transition-state theory on r2SCAN+rVV10 gives the reaction Ru(cymene)(chd) → Ru(cymene)* + chd (Ru(cymene)(chd) = (1,3-cyclohexadiene)(p-cymene)ruthenium) on amorphous Si3N4 with 4.3×10¹⁴ cm⁻² NH2 and 4.3×10¹⁴ cm⁻² NH (in-plane cell area 1.16 nm², pressure of the gas 10 Pa) (remark: this method missed its lab check on sticking probabilities; a lower path may exist; its edge-sharing tetrahedra may be unusually reactive; one patch of a glass that a learned potential made; the slab has a lower form; with estimated vibrations) a lg(r_net / s⁻¹) per site, competing pathways excluded, T = 150 °C of -28.6, a lg(r_net / s⁻¹) per site, competing pathways excluded, T = 250 °C of -23.2, a lg(r_net / s⁻¹) per site, competing pathways excluded, T = 350 °C of -19.5 and a lg(r_net / s⁻¹) per site, competing pathways excluded, T = 450 °C of -16.8. transition-state theory on optB88-vdW//r2SCAN+rVV10 predicts that the reaction [C5H13O2Si]* + Ru(chd)(CO)3 → [C5H13O2Si]Ru(chd)(CO)2* + CO (Ru(chd)(CO)3 = tricarbonyl(1,3-cyclohexadiene)ruthenium) at a full inhibitor layer of trimethoxy(propyl)silane (bound by Si(nPr)(OMe)3 + H* → SiC5H13O2* + CH4O; 2.8 per nm²) on OH-terminated amorphous SiO2 (4.1 OH nm⁻²) (in-plane cell area 1.45 nm², pressure of the gas 10 Pa) (remark: not checked against measurements; an unconfirmed saddle; one patch of a glass that a learned potential made; the slab has a lower form; with estimated vibrations) has a lg(r_net / s⁻¹) per site, competing pathways excluded, T = 150 °C of -14.8, a lg(r_net / s⁻¹) per site, competing pathways excluded, T = 250 °C of -12.0 and a lg(r_net / s⁻¹) per site, competing pathways excluded, T = 350 °C of -10.1.